Calculations on Pd on Zr's site in amorphous ZrB2 (mean over sites) with r2SCAN (remark: not checked against measurements; a learned potential made the glass; some hops differ from the host atom's; some hops end in hardly any well; sites were chosen for an easy hop of the host's atom) yield a ΔQ relative to Zr self-diffusion (ΔE$_{m}$ − E$_{b}$, vacancy mechanism, E$_{b}$ > 0 for attraction) of -0.82 eV.